Simulation summary

Within r2SCAN, half-Heusler RhSbTi is found to have a dω_max/dP of 3.2 cm-1/GPa, a −d ln ω_max/d ln V of 2.18, a minimum Grüneisen coefficient of vibrational modes with wavenumbers of at least 50 cm-1 of 1.82 and a K of 155 GPa. AsP5 (Cm) was studied in r2SCAN+rVV10 and r2SCAN, where its maximum squared thickness-shear coupling factor equals 0.4 %, its maximum e_31,f of a clamped film equals 0.15 C m⁻² and its maximum thin-film energy harvesting figure of merit equals 0.26 GPa.